Compound	Symmetry	Case	Functional	Remark	Result	lab value
trigonal Al1 C1 N1 Nb1	No. 156	substitutional Hf on the Nb site (next to 1 C and 4 N), 1 of 12 replaced	LDA	doubtful: it includes the strain energy of another functional's geometry	ΔE_sub -0.9 eV	-
rhombohedral Ba1 Ca2 Mg2 Sn2	No. 166	-	MACE-MPA-0 (machine-learned potential)	-	lowest zone-centre optic mode frequency (negative when imaginary) 50.85 cm^-1	-
cubic Ag7 In1	No. 225	substitutional Pb on the In site, 1 of 4 replaced	r²SCAN	-	electronic DOS in a window of about ±0.4 eV centered on the Fermi energy 0.235 states/eV per atom	-
hexagonal K1 O2 Sc1	No. 194	-	HSE06	-	lattice parameter a 3.212 angstrom; length of lattice vector c 12.22 angstrom; ρ_calc 3.529 g/cm3; ⟨dNN⟩ 2.287 angstrom; shortest interatomic distance d_min 2.147 angstrom	K1 O2 Sc1 (α-NaFeO2 type, R-3m): density = 3.46 g/cm³ (powder)
trigonal Ga3 O2 Sc9	No. 164	neutral missing Sc atom (13-fold site), 28 atoms per supercell, pure elements as reference	r2SCAN+SOC	doubtful: it includes the strain energy of another functional's geometry	ΔEf 1.0 eV	-
rhombohedral In2 P2 Sr1	No. 166	substitutional Sn on the P site, 1 of 14 replaced	PBEsol	doubtful	ΔE_sub 1.4 eV	-
RhIn2	I4/mcm	neutral B interstitial, 24-atom cell, Rh-rich	PBEsol	-	ΔEf 1.9 eV	-
trigonal Co1 Ni3 Pt2	No. 164	(10-10) surface, thickness t = 4.6 Å	LDA	doubtful: it includes the strain energy of another functional's geometry	surface energy per unit area 2.8 J/m2	-